formula & case & method & remark & core-level Hf 4f7/2 binding-energy shift (relative to the substrate's own line) [eV] & initial-state part of the Hf 4f7/2 shift (relative to the substrate's own line) [eV] & final-state (screening) part of the Hf 4f7/2 shift (relative to the substrate's own line) [eV] \\
\hline
bare, unpassivated (-111) surface of the monoclinic polymorph of HfO$_{2}$ & surface Hf atom (bonded to 6 O, and to Cl of the adsorbate; 1.3 Å below the adsorbate-free surface's top heavy atom; one of 4 alike) beside reacted SiMeCl3 (split into CH3Cl2Si (on Hf and O) and Cl (on Hf)), 0.76 nm⁻² coverage & r²SCAN ΔSCF on r²SCAN+rVV10 geometries & its lab check passed, but had no case like this; other products may be lower; less sure for a transition metal in a compound & 0.14 & 0.11 & 0.03 \\